According to DFT (r2SCAN), intermetallic LuAg4(101) (No. 87) (10.5-Å-thick slab) has an E_surf of 1.37 J m-2. At the N12-SX level, MgCu2SiS2Se2(110) (No. 42) (11.0-Å-thick slab) shows a calculated Eg of 2.19 eV. According to hybrid DFT (HSE06), the Ni_Co defect in intermetallic HfCo4Ag (No. 216) (sublattice concentration 1/16) has an average DOS within approximately ±0.4 eV of the Fermi level of 0.363 states/eV per atom, a spin polarisation near the Fermi level of 0.43 %, a total magnetic moment per cell of 26.86 μB and a largest on-site spin moment of 2.087 μB. At the BLYP level, intermetallic Ag3Au2In (No. 1) (remark: doubtful: it includes the strain energy of another functional's geometry) shows an E_mix (ref. Ag5In and Au5In, both R32) of -42.74 meV per atom. According to DFT (PBEsol), intermetallic BaAuSn(11-20) (No. 194) (9.4-Å-thick slab) has a vacuum work function of 3.58 eV. According to r²SCAN+D3(BJ), wolframite-type ScTaO4 (P2/c) has a calculated largest spacing between adjacent energy levels near the Fermi level of 4.696 eV and a calculated HOMO-LUMO gap of 4.696 eV. According to hybrid DFT (HSE06), the Y_Ba defect in intermetallic Ba6IrPt2 (No. 148) (sublattice concentration 1/24) has a substitutional energy of -0.21 eV. According to HISS, the (001) face of cobalt tellurite (CoTeO3) (No. 62) (10.5-Å-thick slab) (remark: not the ground state) has a calculated Eg of 4.81 eV. At the PET-OMAD-S (machine-learned potential) level, Ta8NiB6 (Amm2) (middle pair) shows an E_int of the pair (< 0 for attraction) of -0.906 eV. According to PBEsol+D3, rubidium cadmium fluoride (Rb2CdF4) (No. 139) has a hole eff. mass (directional harmonic avg.) of 1.001 m_0, a Voigt–Reuss–Hill shear modulus of 20.25 GPa, an E_Hill of 53.10 GPa, an elastic constant C11 of 89.82 GPa and an elastic constant C12 of 21.94 GPa. According to hybrid DFT (HSE06), Cr substituting for Ge (6-fold site) in CaGe2O5 (Pbam) (1 in 8) has an a-axis length of 7.358 Å, a length of lattice vector b of 8.266 Å, a unit-cell parameter c of 5.728 Å, a mean dopant–neighbour distance over the 6 closest atoms of 1.910 Å and an atomic volume change ΔΩ/Ω0 of 0.285 %. According to DFT (PBEsol), the (0001) surface of Ru2IrO6 (P-3m1) (8.2 Å film) has an average DOS within approximately ±0.2 eV of the Fermi level of 0.385 states/eV per atom. At the DFT (r2SCAN) level, the Fe_V defect in tantalum niobium vanadium nitride (TaNb4VN6) (No. 146) (sublattice concentration 1/4) shows a substitutional energy of 2.16 eV. At the GAM level, the (10-11) face of lithium tin arsenide (LiSnAs) (No. 166) (10.8-Å-thick slab) shows an IP of 3.73 eV. According to N12, the I_Te defect in Ca4BiTe2Br (No. 139) (sublattice concentration 1/10) (remark: doubtful: it includes the strain energy of another functional's geometry) has a substitutional energy of 0.74 eV. At the rev-vdW-DF2 level, WTlOBr4 (No. 12) (remark: doubtful: it relaxed to a cell whose proportions differ from the given one's by over 8%) shows an average DOS within approximately ±0.4 eV of the Fermi level of 0.586 states/eV per atom.